WCl6 in R-3, at 8 GPa by HSE06+D3 => lattice constant a 5.603 angstrom, unit-cell edge length c 15.51 angstrom, volumetric mass density 4.683 g/cm^3, average nearest-neighbour interatomic distance 2.254 angstrom, minimum distance from Cl to its nearest neighbors 2.254 angstrom, first-shell Cl bond distance (max.) 2.254 angstrom; vs observed: WCl6 (rhombohedral, R-3) at ambient pressure: density = 3.52 g/cm³ (298 K); WCl6 (α, R-3) at ambient pressure: a = 6.088, c = 16.68 Å
Ti3TaAl4 in C2/m by r²SCAN => lattice constant a 9.907 angstrom, b-axis lattice constant 5.624 angstrom, unit-cell edge length c 4.956 angstrom, volumetric mass density 5.565 g/cm^3, average nearest-neighbour interatomic distance 2.806 angstrom, ∠(a, c) of the conventional cell 110.8 deg